Computed values

formula, symmetry, theory, result, expt.
C3H4BN2Cl3, P-1, r²SCAN+rVV10 shifted to the HSE06 gap, RI at 589 nm (40° from the c axis) 1.63; refractive index at 589 nm in a direction 36° from the b axis 1.76; principal refractive index at 589 nm (36° from a) 1.80, -
monoclinic Ta-Nb-Pt-Ga compound TaNbPt2Ga2, No. 6, r²SCAN shifted to the HSE06 gap, refractive index at 589 nm for light polarized almost perpendicular to the bc plane 5.46; b-axis refractive index at 589 nm 5.49; RI at 589 nm (3° from the c axis) 5.50, -
monoclinic C15H7NO3, No. 4, r²SCAN+rVV10 shifted to the HSE06 gap, RI at 589 nm (21° from the c axis) 1.94; b-axis refractive index at 589 nm 2.75; principal refractive index at 589 nm (19° from a) 4.14, -
tetragonal cesium silver telluride (CsAg5Te3), No. 136, r²SCAN+rVV10 shifted to the HSE06 gap, real part of the refractive index at 589 nm with the electric field perpendicular to c 3.50; nc(589 nm) 3.29, -
tetragonal potassium sodium manganese fluoride (K2NaMnF6), No. 139, r²SCAN+U shifted to the HSE06 gap, real part of the refractive index at 589 nm with the electric field perpendicular to c 1.48; nc(589 nm) 1.42, -
AuSO4, Pbca, r²SCAN+rVV10 shifted to the HSE06 gap, refractive index for 589 nm light polarised parallel to the a-axis 2.16; b-axis refractive index at 589 nm 2.00; nc(589 nm) 2.55, -
C15H15NO2, P-1, r²SCAN+rVV10 shifted to the HSE06 gap, principal refractive index at 589 nm (30° from a) 1.62; RI at 589 nm (53° from the c axis) 2.13; refractive index at 589 nm in a direction 40° from the b axis 2.77, -
triclinic bismuth manganese tin oxide (BiMn2SnO6), No. 1, r²SCAN+U shifted to the HSE06 gap, RI at 589 nm (47° from the c axis) 2.23; RI at 589 nm (48° from the c axis) 2.45; principal refractive index at 589 nm (32° from a) 2.51, -
2H-BaMnO3, P63/mmc, r²SCAN+U shifted to the HSE06 gap, real part of the refractive index at 589 nm with the electric field perpendicular to c 2.15; nc(589 nm) 2.42, -
Mg30CoNbO32, P4/mmm, r²SCAN+U shifted to the HSE06 gap, real part of the refractive index at 589 nm with the electric field perpendicular to c 1.70; nc(589 nm) 1.76, -
monoclinic C11H12O3, No. 4, r²SCAN+rVV10 shifted to the HSE06 gap, RI at 589 nm (21° from the c axis) 1.61; b-axis refractive index at 589 nm 1.65; principal refractive index at 589 nm (18° from a) 1.69, -
monoclinic CsTc3Se4Br2, No. 14, r²SCAN+rVV10 shifted to the HSE06 gap, RI at 589 nm (23° from the c axis) 2.92; b-axis refractive index at 589 nm 3.35; principal refractive index at 589 nm (49° from a) 3.48, -
β-copper tetraborate, -, r²SCAN shifted to the HSE06 gap, refractive index for 589 nm light polarised parallel to the a-axis 1.77; b-axis refractive index at 589 nm 1.71; nc(589 nm) 1.83, -
rhombohedral BaPH, No. 160, r²SCAN shifted to the HSE06 gap, real part of the refractive index at 589 nm with the electric field perpendicular to c 2.96; nc(589 nm) 2.77, -
hexagonal tellurium (Te), No. 186, r²SCAN shifted to the HSE06 gap with spin–orbit coupling, real part of the refractive index at 589 nm with the electric field perpendicular to c 3.60; nc(589 nm) 4.84, "Te (P3121): refractive index = 4.86 (single crystal, at 5300 nm, in the basal plane, 293 K), refractive index = 6.37 (at 4300 nm, along c)"
Rb(H2S)(SH), P-1, r²SCAN+rVV10 shifted to the HSE06 gap, refractive index at 589 nm in a direction 33° from the b axis 1.74; RI at 589 nm (7° from the c axis) 1.82; principal refractive index at 589 nm (44° from a) 1.97, -
monoclinic cesium lanthanum samarium sulfide (Cs3LaSm2S6), No. 12, r²SCAN+rVV10 shifted to the HSE06 gap, refractive index along c* at a wavelength of 589 nm 2.21; b-axis refractive index at 589 nm 2.30; refractive index for 589 nm light polarised parallel to the a-axis 2.30, -
monoclinic bismuth beryllium fluoride (BiBeF5), No. 15, r²SCAN shifted to the HSE06 gap, b-axis refractive index at 589 nm 1.53; principal refractive index at 589 nm (31° from a) 1.54; RI at 589 nm (59° from the c axis) 1.61, -
tetragonal barium lanthanum copper oxide (Ba4La2Cu2O9), No. 118, r²SCAN shifted to the HSE06 gap, real part of the refractive index at 589 nm with the electric field perpendicular to c 2.01; nc(589 nm) 2.36, -
CsMgMoF6, Imma, r²SCAN+U shifted to the HSE06 gap, refractive index for 589 nm light polarised parallel to the a-axis 1.54; b-axis refractive index at 589 nm 1.53; nc(589 nm) 1.53, -
monoclinic C10H8N6, No. 4, r²SCAN+rVV10 shifted to the HSE06 gap, "principal refractive index at 589 nm (7° from a) 1.61; b-axis refractive index at 589 nm 2.04; refractive index (589 nm, nearly ⊥ ab plane) 2.09", -
trigonal NaMgNiAtO6, No. 149, r²SCAN+U shifted to the HSE06 gap, real part of the refractive index at 589 nm with the electric field perpendicular to c 2.07; nc(589 nm) 1.80, -
tetragonal calcium silver iron fluoride (CaAgFeF6), No. 102, r²SCAN+U shifted to the HSE06 gap, real part of the refractive index at 589 nm with the electric field perpendicular to c 1.58; nc(589 nm) 1.59, -
monoclinic bismuth copper magnesium sulfide (BiCuMgS3), No. 11, r²SCAN shifted to the HSE06 gap with spin–orbit coupling, refractive index along a* (λ = 589 nm) 3.47; b-axis refractive index at 589 nm 3.61; nc(589 nm) 5.08, -
orthorhombic lanthanum(III) phosphate (LaPO4), No. 63, r²SCAN shifted to the HSE06 gap, refractive index for 589 nm light polarised parallel to the a-axis 1.68; b-axis refractive index at 589 nm 1.74; nc(589 nm) 1.69, "LaPO4 (monazite, P21/c): refractive index = 1.787 (at 589 nm, middle principal value), refractive index = 1.84 (at 589 nm, greatest principal value)"
rhombohedral RbKTi4(PO4)6, No. 148, r²SCAN shifted to the HSE06 gap, real part of the refractive index at 589 nm with the electric field perpendicular to c 1.86; nc(589 nm) 1.89, -
Ag2MnCl4, I-42m, r²SCAN+U+rVV10 shifted to the HSE06 gap, real part of the refractive index at 589 nm with the electric field perpendicular to c 1.83; nc(589 nm) 1.89, -
triclinic C24H10F10Hg, No. 2, r²SCAN+rVV10 shifted to the HSE06 gap, refractive index at 589 nm in a direction 33° from the b axis 1.52; principal refractive index at 589 nm (28° from a) 1.92; RI at 589 nm (32° from the c axis) 2.09, -
Ga4Sb3As, I-42m, r²SCAN+rVV10 shifted to the HSE06 gap, real part of the refractive index at 589 nm with the electric field perpendicular to c 4.74; nc(589 nm) 4.73, -
PuF5, I4/m, r²SCAN+rVV10 shifted to the HSE06 gap, real part of the refractive index at 589 nm with the electric field perpendicular to c 1.74; nc(589 nm) 1.56, -
orthorhombic potassium praseodymium chloride (K2PrCl5), No. 62, r²SCAN+rVV10 shifted to the HSE06 gap, refractive index for 589 nm light polarised parallel to the a-axis 1.75; b-axis refractive index at 589 nm 1.76; nc(589 nm) 1.76, -
monoclinic terbium actinium indium oxide (TbAc2InO6), No. 14, r²SCAN shifted to the HSE06 gap, "refractive index (589 nm, nearly ⊥ ab plane) 2.02; b-axis refractive index at 589 nm 2.04; principal refractive index at 589 nm (6° from a) 2.05", -